Crystal  Symmetry  System  Functional  Remark  Thermopower at 600 K for a doping level of 1e+18 cm⁻³ [μV K⁻¹]  Thermopower at 600 K for a doping level of 1e+19 cm⁻³ [μV K⁻¹]  Thermopower at 600 K for a doping level of 1e+20 cm⁻³ [μV K⁻¹]  Thermopower at 600 K for a doping level of 1e+21 cm⁻³ [μV K⁻¹]
Ba3Sc2F12  P4/mbm  p-type conduction  r2SCAN with spin–orbit coupling  The holes are so heavy that they may hop rather than move in bands, which the calculation assumes  807  609  411  218